Calculated properties

Formula; Space group; Method; Result
Ga4Se3Te3; C2/m, monoclinic; r2SCAN+rVV10; DOS near EF (about ±0.2 eV) 0.261 states/eV per atom
TaSTe; R3m, rhombohedral; r2SCAN+rVV10; "DOS near EF (about ±0.2 eV) 0.924 states/eV per atom; Fermi-surface average of vF 2.186 10⁵ m/s"
B2 cobalt monosilicide; -; r2SCAN; "DOS near EF (about ±0.2 eV) 0.308 states/eV per atom; Fermi-surface average of vF 4.234 10⁵ m/s; spin polarisation in the vicinity of the Fermi level -37.81 %; maximum atom-resolved spin moment 0.985 μB"
Hg2AsI; R3m; r2SCAN+rVV10; DOS near EF (about ±0.2 eV) 0.064 states/eV per atom